Calculated properties

Task: estimate the MS2 result for Al₃B₃P₄As₂ in P3m1, trigonal.
Answer: theoretical minimum direct band gap 1.166 eV

Task: estimate the LDA (VWN) result for NiFeSe in P3̄m1, trigonal.
Answer: average DOS within approximately ±0.2 eV of the Fermi level 0.786 states/eV per atom, spin polarization near the Fermi level -15.61 % and max. atomic spin moment ms 2.387 μ_B